Computed values

ZrNbCu₂GeSi (I4mm, #107) was studied in r²SCAN, where its G equals 98 GPa and its Young's modulus E equals 245 GPa.

Zr₈CoNi₃Pd₄Sn₈ (I4̄m2, #119) was studied in r²SCAN, where its formation energy per atom equals -0.76 eV per atom.

Within HSEsol, EuHg₇Zn₈Se₈S₈ (R3m, #160) is found to have a maximum on-site magnetic moment of 6.82 Bohr magnetons and a magnetisation μ0M of 0.11 T.

Within r²SCAN, Ta₂CSe (P3̄m1, #164) is found to have a formation energy per atom of -0.80 eV per atom.

Within HSE06, Ba₁₆Sr₇CuU₈O₄₈ (P1̄, #2) is found to have a total magnetic moment per atom of 0.01 μ_B/atom.

CaYSiO3N (Pnma) was studied in HSE06, where its calculated direct gap Eg^dir equals 3.74 eV.

Within r²SCAN, Ba₄Y₃F₁₇ (R3̄, #148) is found to have a G of 36 GPa and a Young's modulus E of 94 GPa.

the Sr₃CaHfO₆(112̄0) surface (R3̄c, #167) was studied in r²SCAN, where its ionisation energy equals 4.00 eV.

Ca2NiRu2 (R-3m) was studied in GGA-PBEsol, where its total magnetic moment per atom equals 0.00 μ_B/atom.

TaReSi₄ (P6₄22, #181) was studied in r²SCAN, where its K0 equals 224 GPa.

Ta₆Au₅C₄ (R3̄m, #166) was studied in r²SCAN, where its K0 equals 214 GPa.

La₄O₄N (R3̄m, #166) was studied in r2SCAN+rVV10, where its ρ_calc equals 6.86 g/cm³, its decomposition energy (negative if stable) equals 40 meV per atom, its cohesive energy equals 6.80 eV per atom and its density of states at the Fermi energy equals 0.16 per eV per atom.

Within r2SCAN+rVV10, Mg₂Ga₄O₂S₅Cl₂ (P3̄m1, #164) is found to have a total magnetic moment per atom of 0.00 μ_B/atom.

Within r²SCAN, LaTh3C4 (R-3m) is found to have a volume of 19.3 Å³/atom.

TiCl₃F (I4₁/a, #88) was studied in r²SCAN, where its K0 equals 8 GPa.

Within r²SCAN, Li₆MgHf₂Zr₂N₈ (R3̄m, #166) is found to have a volume of 10.3 Å³/atom.

Ni6Au3Ga2 (P-1) was studied in r²SCAN (remark: the magnetic order is undecided), where its maximum on-site magnetic moment equals 0.42 Bohr magnetons, its magnetisation μ0M equals 0.16 T, its modulus of the electron spin polarization P(EF) equals 47 % and its energy of the lowest non-ferromagnetic order relative to the ferromagnetic state equals 0.0 meV per magnetic atom.

Within r2SCANh, PbLa₇GaAl₇O₂₄ (P1, #1) is found to have a calculated bandgap energy of 1.51 eV.

Within GGA-PBEsol, LaHfN₂ (R3̄m, #166) is found to have a volume of 14.1 Å³/atom.

Within r2SCAN+rVV10, CsAgZnGeP4 (I-4) is found to have a total magnetic moment per atom of 0.00 μ_B/atom.

Within HSE06, Ag₈PbMg₁₆CdGa₆S₃₂ (P4̄2m, #111) is found to have a calculated bandgap energy of 1.75 eV.

BiCu₂SbS₄ (Cm, #8) was studied in r2SCAN+D4, where its G equals 22 GPa and its Young's modulus E equals 56 GPa.

monoclinic lanthanum tantalate (P2₁/c, #14) was studied in HSE06, where its calculated direct gap Eg^dir equals 5.15 eV.

Within r²SCAN, NaBa₂Y₃Ag₃Te₉ (Cmcm, #63) is found to have a K0 of 33 GPa.